Simulation summary

Crystal & Space group & Case & Functional & Result \\
\hline
C$_5$Fe$_{11}$Mo$_6$ & C2/m, No. 12 & - & r²SCAN+DMFT at 600 K with a fixed double counting & resistivity's change with a tenth of the assumed scattering rate 10 %; paramagnet's power factor at 600 K by DMFT 0.0 μW/(cm K²); paramagnet's electronic thermal conductivity at 600 K by DMFT 15.2 W/(m K) \\
MnCoGa2 & P4/mmm & - & r²SCAN+DMFT at 600 K with a fixed double counting & resistivity's change with a tenth of the assumed scattering rate 8 %; paramagnet's power factor at 600 K by DMFT 0.1 μW/(cm K²); paramagnet's electronic thermal conductivity at 600 K by DMFT 9.2 W/(m K) \\
Fe$_2$LaO$_7$Sr$_2$ & Cmme, No. 67 & - & PBEsol+DMFT at 600 K & resistivity's change with a tenth of the assumed scattering rate 4 %; paramagnet's electronic thermal conductivity at 600 K by DMFT 1.3 W/(m K); paramagnet's power factor at 600 K by DMFT 0.0 μW/(cm K²) \\
beta-MnNi & - & - & r²SCAN+DMFT at 600 K with a fixed double counting & resistivity's change with a tenth of the assumed scattering rate 18 %; electrons' thermal conductivity at 600 K by DMFT 12.49 W/(m K) \\
delafossite CrO$_2$Pd & - & - & r²SCAN+DMFT at 600 K & resistivity's change with a tenth of the assumed scattering rate 81 % \\
BiIrO$_4$ & C2/c, No. 15 & double counting: following, bands: r2scan, kelvin: 600 & r²SCAN+DMFT at 600 K & resistivity's change with a tenth of the assumed scattering rate 51 % \\
Co$_{15}$Ga$_2$Pr$_2$ & R-3m, No. 166 & - & r²SCAN+DMFT at 600 K with a fixed double counting & resistivity's change with a tenth of the assumed scattering rate 19 %; paramagnet's electronic thermal conductivity at 600 K by DMFT 15.7 W/(m K) \\
Fe8Ga & I4/mmm & - & r²SCAN+DMFT at 600 K with a fixed double counting & resistivity's change with a tenth of the assumed scattering rate 5 %; paramagnet's power factor at 600 K by DMFT 0.4 μW/(cm K²); electrons' thermal conductivity at 600 K by DMFT 13.6 W/(m K) \\
dicobalt boride & I4/mcm, No. 140 & - & r²SCAN+DMFT at 600 K with a fixed double counting & resistivity's change with a tenth of the assumed scattering rate 46 % \\
CaO$_4$Ru & Pbcn, No. 60 & - & r²SCAN+DMFT at 600 K & resistivity's change with a tenth of the assumed scattering rate 1 %; paramagnet's electronic thermal conductivity at 600 K by DMFT 0.5 W/(m K); paramagnet's power factor at 600 K by DMFT 0.1 μW/(cm K²) \\
Co$_2$Ge$_2$Th & I4/mmm, No. 139 & - & r²SCAN+DMFT at 600 K with a fixed double counting & resistivity's change with a tenth of the assumed scattering rate 66 % \\
CoOs & Pmma, No. 51 & double counting: fixed, bands: pbesol, kelvin: 600 & PBEsol+DMFT at 600 K with a fixed double counting & resistivity's change with a tenth of the assumed scattering rate 74 % \\
D019 Fe3Sn & P63/mmc & j: 0.55, double counting: fixed, bands: r2scan, kelvin: 600 & r²SCAN+DMFT at 600 K with J = 0.55 eV and a fixed double counting & resistivity's change with a tenth of the assumed scattering rate 15 %; paramagnet's power factor at 600 K by DMFT 0.0 μW/(cm K²); paramagnet's electronic thermal conductivity at 600 K by DMFT 14.0 W/(m K) \\
MnRu$_3$ & P6$_3$/mmc, No. 194 & - & r²SCAN+DMFT at 600 K with a fixed double counting & resistivity's change with a tenth of the assumed scattering rate 72 % \\
Heusler Co$_2$GaMn & - & double counting: fixed, bands: r2scan, kelvin: 600 & r²SCAN+DMFT at 600 K with a fixed double counting & resistivity's change with a tenth of the assumed scattering rate 12 %; paramagnet's power factor at 600 K by DMFT 0.1 μW/(cm K²); paramagnet's electronic thermal conductivity at 600 K by DMFT 7.8 W/(m K) \\
Fe$_8$VZr$_3$ & R3m, No. 160 & - & r²SCAN+DMFT at 600 K with a fixed double counting & resistivity's change with a tenth of the assumed scattering rate 18 %; paramagnet's power factor at 600 K by DMFT 0.0 μW/(cm K²); paramagnet's electronic thermal conductivity at 600 K by DMFT 14.6 W/(m K) \\
Fe$_8$Ni & I4/mmm, No. 139 & - & r²SCAN+DMFT at 600 K with a fixed double counting & resistivity's change with a tenth of the assumed scattering rate 10 %; paramagnet's power factor at 600 K by DMFT 0.0 μW/(cm K²); paramagnet's electronic thermal conductivity at 600 K by DMFT 20.2 W/(m K) \\
Fe$_2$Mn$_{13}$ & P-1, No. 2 & - & r²SCAN+DMFT at 600 K with a fixed double counting & resistivity's change with a tenth of the assumed scattering rate 4 %; paramagnet's power factor at 600 K by DMFT 0.1 μW/(cm K²); paramagnet's electronic thermal conductivity at 600 K by DMFT 12.2 W/(m K) \\
Co$_3$FeGe & R-3m, No. 166 & double counting: fixed, bands: r2scan, kelvin: 600 & r²SCAN+DMFT at 600 K with a fixed double counting & resistivity's change with a tenth of the assumed scattering rate 8 %; paramagnet's power factor at 600 K by DMFT 3.3 μW/(cm K²); paramagnet's electronic thermal conductivity at 600 K by DMFT 10.2 W/(m K) \\
AlGeMn$_6$ & P4/mmm, No. 123 & - & r²SCAN+DMFT at 600 K with a fixed double counting & resistivity's change with a tenth of the assumed scattering rate 0.00 %; paramagnet's power factor at 600 K by DMFT 0.1 μW/(cm K²); paramagnet's electronic thermal conductivity at 600 K by DMFT 8.0 W/(m K) \\
Fe3Si & Fm-3m & - & r²SCAN+DMFT at 600 K with a fixed double counting & resistivity's change with a tenth of the assumed scattering rate 5 %; paramagnet's power factor at 600 K by DMFT 1.6 μW/(cm K²); paramagnet's electronic thermal conductivity at 600 K by DMFT 8.5 W/(m K) \\
FeGeNi$_6$ & Fm-3m, No. 225 & double counting: fixed, bands: r2scan, kelvin: 600 & r²SCAN+DMFT at 600 K with a fixed double counting & resistivity's change with a tenth of the assumed scattering rate 28 %; paramagnet's power factor at 600 K by DMFT 0.9 μW/(cm K²); paramagnet's electronic thermal conductivity at 600 K by DMFT 13.8 W/(m K) \\
Heusler Co$_2$FeGe & Fm-3m, No. 225 & double counting: fixed, bands: r2scan, kelvin: 600 & r²SCAN+DMFT at 600 K with a fixed double counting & resistivity's change with a tenth of the assumed scattering rate 11 %; paramagnet's power factor at 600 K by DMFT 10.4 μW/(cm K²); paramagnet's electronic thermal conductivity at 600 K by DMFT 10.1 W/(m K) \\
Fe$_9$Ti$_2$Y & P4/mbm, No. 127 & double counting: fixed, bands: r2scan, kelvin: 600 & r²SCAN+DMFT at 600 K with a fixed double counting & resistivity's change with a tenth of the assumed scattering rate 12 %; paramagnet's power factor at 600 K by DMFT 0.0 μW/(cm K²); paramagnet's electronic thermal conductivity at 600 K by DMFT 13.1 W/(m K) \\
Fe$_3$MnZr$_2$ & R-3m, No. 166 & j: 1.4, double counting: fixed, bands: r2scan, kelvin: 600 & r²SCAN+DMFT at 600 K with J = 1.4 eV and a fixed double counting & resistivity's change with a tenth of the assumed scattering rate 2 %; paramagnet's power factor at 600 K by DMFT 0.0 μW/(cm K²); paramagnet's electronic thermal conductivity at 600 K by DMFT 10.8 W/(m K) \\
FeGa & R-3m, No. 166 & - & r²SCAN+DMFT at 600 K with a fixed double counting & resistivity's change with a tenth of the assumed scattering rate 0.00 %; paramagnet's power factor at 600 K by DMFT 0.2 μW/(cm K²); paramagnet's electronic thermal conductivity at 600 K by DMFT 7.5 W/(m K) \\
Al$_3$B$_6$Co$_{20}$ & Fm-3m, No. 225 & double counting: fixed, bands: r2scan, kelvin: 1200 & r²SCAN+DMFT at 1200 K with a fixed double counting & resistivity's change with a tenth of the assumed scattering rate 26 %; paramagnet's electronic thermal conductivity at 1200 K by DMFT 25.0 W/(m K) \\
CoGeSm & Pnma, No. 62 & - & r²SCAN+DMFT at 600 K with a fixed double counting & resistivity's change with a tenth of the assumed scattering rate 78 % \\
Heusler GeMnNi$_2$ & Fm-3m, No. 225 & - & r²SCAN+DMFT at 600 K with a fixed double counting & resistivity's change with a tenth of the assumed scattering rate 28 %; paramagnet's power factor at 600 K by DMFT 2.8 μW/(cm K²); paramagnet's electronic thermal conductivity at 600 K by DMFT 15.8 W/(m K) \\
Fe5B2 & C2/c & u: 6.6, double counting: fixed, bands: r2scan, kelvin: 600 & r²SCAN+DMFT at 600 K with U = 6.6 eV and a fixed double counting & resistivity's change with a tenth of the assumed scattering rate 9 %; paramagnet's power factor at 600 K by DMFT 0.1 μW/(cm K²); paramagnet's electronic thermal conductivity at 600 K by DMFT 14.4 W/(m K) \\
B$_6$Co$_{21}$Sb$_2$ & Fm-3m, No. 225 & - & r²SCAN+DMFT at 600 K with a fixed double counting & resistivity's change with a tenth of the assumed scattering rate 34 %; paramagnet's electronic thermal conductivity at 600 K by DMFT 14.7 W/(m K) \\
inverse Heusler CoFe$_2$Si & - & j: 0.3, double counting: fixed, bands: r2scan, kelvin: 600 & r²SCAN+DMFT at 600 K with J = 0.3 eV and a fixed double counting & resistivity's change with a tenth of the assumed scattering rate 30 %; paramagnet's electronic thermal conductivity at 600 K by DMFT 12.4 W/(m K) \\